| Formula | Space group | System | Method | Remark | Ionisation energy [eV] | experimental value |
|---|---|---|---|---|---|---|
| ZrTiN2Cl2 | P2/m | sheet, 2 layers | LDA | - | 6.97 | - |
| Mo₃Se₅Te | Cm, No. 8 | nanosheet, 1 ML | rev-vdW-DF2 | doubtful | 5.25 | - |
| thortveitite-type Mg2As2O7 | C2/m | (110) surface, 15.5 Å film | PBE+D3 | - | 7.25 | - |
| Sb2SeTe2 | R3m | sheet, 2 layers | PBE+D3 | doubtful | 5.26 | - |
| 2H-WTe₂ | P6₃/mmc, No. 194 | nanosheet, 1 ML | GGA-PBEsol | - | 4.70 | - |
| InGa2Al3Sb6 | C2 | (100) surface, 6.7 Å film | GGA-PBE | - | 4.92 | - |
| quartz-type GeO₂ | - | (0001) face, film thickness 5.7 Å | r2SCAN+D3(BJ) | - | 8.48 | - |
| ordered ZnS₀.₅Se₀.₅ | P3m1, No. 156 | (112̄0) face, film thickness 3.9 Å | PBE+D3(BJ) | - | 6.26 | - |
| Cs₃BrI₂ | P4/mmm, No. 123 | (110) face, film thickness 6.3 Å | HSE06@PBE | - | 5.79 | - |
| indium copper oxide (InCu₃O₂) | R3̄m, No. 166 | (0001) face, film thickness 9.8 Å | PBE+U | - | 4.56 | - |
| tetragonal LaOCl | P4/nmm, No. 129 | (100) face, film thickness 8.1 Å | GGA-PBE | - | 5.56 | - |
| W₂Mo₂Se₆TeS | - | nanosheet | GGA-PBE | doubtful | 5.20 | - |
| WSSe | R3m, No. 160 | nanosheet, 3-layer-thick film | PBE+rVV10L | doubtful | 3.86 | - |
| orthorhombic ZnGeN₂ | - | (100) face, film thickness 11.0 Å | GGA-PBE | - | 5.50 | - |
| ordered InSe₀.₅S₀.₅ | - | nanosheet | GGA-PBE | doubtful | 6.09 | - |
| SnBiSbTe₄ | R3m, No. 160 | nanosheet, 2-layer-thick film | LDA | doubtful | 4.96 | - |
| CoSbS | P2₁3, No. 198 | (001) face, film thickness 11.7 Å | LAK | - | 4.93 | - |
| wurtzite GaAs | P63mc | (11-20) surface, 12.2 Å film | HSE06@PBE | - | 5.36 | GaAs (F-43m): ionisation energy = 5.4 eV |
| orthorhombic CaCl₂ | Pnnm, No. 58 | (010) face, film thickness 19.2 Å | HSE06@PBE | - | 8.81 | - |
| ordered SnS₁.₅Se₀.₅ | - | Zr_Sn defect (next to 5 S and 1 Se) in a sheet, substituted fraction x = 1/12 | LDA | - | 6.30 | - |
| 4H-SnS₂ | P6₃mc, No. 186 | nanosheet, 1 ML | LDA | - | 6.88 | SnS2 (P-3m1): ionisation energy = 6.54 eV |
| LaSi2TaO8 | I-4m2 | (100) surface, 6.9 Å film | GGA-PBE | - | 7.16 | - |
| InBP₂ | P3m1, No. 156 | (112̄0) face, film thickness 3.7 Å | GGA-PBEsol | - | 5.42 | - |
| Hf₃S₄Se₂ | Cm, No. 8 | nanosheet, 2-layer-thick film | LDA | - | 6.01 | - |